DFT results

In2S3 (space group P-1) was studied in GW (G0W0@PBEsol), where its calculated widest gap in the density of states around EF equals 2.017 eV and its calculated occupied-unoccupied gap equals 2.017 eV. When In2S3 (I41/amd) is measured, the band gap is 2.1 eV. Within r²SCAN, a neutral O interstitial in TaCr3Al2C2 (space group P3m1) (32-atom cell, from the pure elements) is found to have a formation energy of -2.28 eV. Within r²SCAN, the (110) surface of VCr (space group Imma) (5.8 Å film) is found to have a surface energy γ of 3.49 J/m^2. the KBiTe2 (11-20) surface (space group R-3m, no. 166) (4.5 Å thick film) was studied in HSE12, where its ionization potential equals 5.01 eV. the Ca2ScPd3 (101) surface (space group P4/mmm, no. 123) (9.6 Å thick film) was studied in HSE06, where its workfunction equals 3.26 eV. A neutral Hf vacancy defect in Hf2Cr3Ir (space group P63/mmc, no. 194) (simulation box of 36 atoms) was studied in r²SCAN, where its near-Fermi-level density of states (DOS, window half-width ≈ 0.4 eV) equals 0.896 states/eV per atom. Y6PtIn2 (space group P-62m, no. 189) was studied in r²SCAN, where its a equals 8.674 angstrom and its lattice parameter c equals 3.902 angstrom. Within PBEsol, a Si dopant on a P site (next to 3 Al and 1 Ga) in ordered In0.25Ga0.25Al0.5P (space group R3m, no. 160) (1 of 16 replaced) (remark: doubtful: the moment doesn't fit the electron count, so bands are partly filled on this k-mesh) is found to have a net magnetic moment of the simulation cell (spin only) of 0.552 μ_B and a maximum local spin moment of 0.065 μ_B. Ba2CrNbO6 (space group Fm-3m) was studied in PBEsol+U (remark: not the ground state), where its maximum local spin moment equals 2.517 μ_B. the K2PdS2 (100) surface (space group Immm, no. 71) (5.4 Å thick film) was studied in LDA (remark: doubtful), where its workfunction equals 3.06 eV. Within PBEsol, the TiTaNi2Si2 (010) surface (space group Amm2, no. 38) (5.9 Å thick film) is found to have a calculated band gap Eg of 0.00 eV. Within HSE06, a neutral N vacancy defect (site 3 of 4) in ordered In0.75Al0.25N (space group Pmn21, no. 31) (simulation box of 32 atoms) is found to have a calculated widest gap in the density of states around EF of 1.354 eV and a calculated occupied-unoccupied gap of 0.000 eV. Within HSE06, ordered MnAl0.25Ga0.75Ge (space group I4mm, no. 107) is found to have a near-Fermi-level density of states (DOS, window half-width ≈ 0.4 eV) of 0.263 states/eV per atom, a spin polarization near EF of -8.89 % and a maximum local spin moment of 3.979 μ_B. the Cu2SiS3 (110) surface (space group Cmc21, no. 36) (5.4 Å thick film) was studied in r²SCAN+D4, where its surface energy γ equals 0.55 J/m^2. A Zn dopant on an Al site in ordered In0.75Al0.25As0.5Sb0.5 (space group C2, no. 5) (1 of 5 replaced) was studied in PBEsol+D3(BJ) (remark: doubtful: it includes the strain energy of another functional's geometry), where its substitution energy equals 0.65 eV. Within r²SCAN, Cs2Tl2Te2S (space group P-1, no. 2) is found to have an a of 4.896 angstrom, a b-axis lattice constant of 8.217 angstrom, a lattice parameter c of 8.627 angstrom, a mass per unit volume of 5.371 g/cc, a mean NN distance of 3.018 angstrom and a mean S–neighbor distance (2 nearest neighbors) of 2.635 angstrom. the Hf2ZrCoCu2Al3 (110) surface (space group Amm2, no. 38) (7.5 Å thick film) was studied in r²SCAN, where its workfunction equals 3.94 eV. Within HSE06, a Re dopant on a Mn site in LaYMn4Si4 (space group P4/mmm, no. 123) (1 of 12 replaced) (remark: doubtful) is found to have a substitution energy of 0.06 eV. CaRh2GaGe (space group P4/nmm, no. 129) was studied in HSE06 (remark: doubtful: it includes the strain energy of another functional's geometry), where its E_form equals -0.91 eV per atom. ordered GeSb2S0.5Te3.5 (space group Cm, no. 8) was studied in HISS+SOC, where its calculated occupied-unoccupied gap equals 0.118 eV. Within optB88-vdW, an As dopant on a Ge site (site 3 of 3) in ordered Ge0.75Si0.25 (space group Pmc21, no. 26) (1 of 24 replaced) (remark: doubtful: it includes the strain energy of another functional's geometry) is found to have a substitution energy of 0.44 eV. Neutral antisite Mo on the Al sublattice (site 4 of 4) in NbMoAg2Al4 (space group Pmm2, no. 25) (vs. pure elements, 32 atoms/cell) was studied in r²SCAN+SOC (remark: doubtful: it includes the strain energy of another functional's geometry), where its formation energy equals 0.42 eV. Sb substituting for Si (next to 3 Ru, 4 Sc and 2 Ti) in Sc2TiRu3Si3 (space group Cm) (1 in 9) was studied in r²SCAN, where its near-Fermi-level density of states (DOS, window half-width ≈ 0.4 eV) equals 0.402 states/eV per atom. Within BEEF-vdW, the Ti2Ir3Sn2 (11-20) surface (space group R3m, no. 160) (11.0 Å thick film) is found to have a near-Fermi-level density of states (DOS, window half-width ≈ 0.2 eV) of 0.427 states/eV per atom. Within HSE06, an Ag dopant on an Au site in Pd3AuBi6Sb2 (space group R-3, no. 148) (1 of 4 replaced) is found to have a near-Fermi-level density of states (DOS, window half-width ≈ 0.4 eV) of 0.377 states/eV per atom. A C dopant on an O site (site 3 of 4) in NbVO5 (space group Pnma, no. 62) (1 of 20 replaced) was studied in HSE06, where its substitution energy equals 7.80 eV. Within HSE06, the NaGeP (11-20) surface (space group P63mc, no. 186) (5.4 Å thick film) is found to have a mean NN distance of 2.502 angstrom, a distance between the top and bottom atomic planes of the slab of 4.242 angstrom and a shortest interatomic distance of 2.230 angstrom. Within rVV10, a (100)-oriented slab of Pb2SnS3 (thickness ≈ 8 Å, indexed as {110} in the underlying cubic cell, Cd substituted for the outermost Pb) is found to have a mean NN distance of 2.672 angstrom, a thickness between the outermost atoms of 7.189 angstrom and a separation between a replacement atom and the closest atom in the rest of the thin film of 2.587 angstrom. Within SevenNet-0 (machine-learned potential), Nb substituting for Sc in ScTiNi (space group P-62m) (1 in 9) is found to have a substitution energy of 0.48 eV. Within PBEsol, a neutral Sb vacancy defect in ordered AlAs0.8Sb0.2 (space group Cm, no. 8) (simulation box of 50 atoms) is found to have a net magnetic moment of the simulation cell (spin only) of 0.998 μ_B and a maximum local spin moment of 0.087 μ_B. Mn substituting for Ti in TiSi2 (space group P3212) (1 in 9) was studied in HSE06, where its near-Fermi-level density of states (DOS, window half-width ≈ 0.4 eV) equals 0.280 states/eV per atom. The (001) surface of TiVGe (space group P4/nmm) (14.0 Å film) was studied in PBEsol, where its net magnetization equals 0.17 Bohr magnetons per atom.